Calculated properties

Compound	Functional	Remark	Result
Al(CH3)Br2(ads) on Al3Ti(110) with Al termination	rev-vdW-DF2	-	shortest Al-Ti distance (adsorbate Al, surface Ti) 2.79 Å; minimum Al-Al bond length between adsorbate and surface 2.97 Å; shortest Br-Al distance (adsorbate Br, surface Al) 2.49 Å; Al-Br bond length of the adsorbed species 2.63 Å; Al-C bond length of the adsorbed species 1.98 Å; C-H bond length of the adsorbed species 1.10 Å
AlH3Br adsorbed on Al-terminated γ-TiAl(110)	rev-vdW-DF2	a bond is so stretched that an adsorbate may be little more than its pieces; some starts fell apart, so it may be short-lived	shortest Al-Ti distance (adsorbate Al, surface Ti) 2.75 Å; minimum Al-Al bond length between adsorbate and surface 2.77 Å; shortest H-Ti distance (adsorbate H, surface Ti) 1.85 Å; shortest H-Al distance (adsorbate H, surface Al) 1.76 Å; Al-Br bond length of the adsorbed species 2.31 Å; Al-H bond length of the adsorbed species 1.78 Å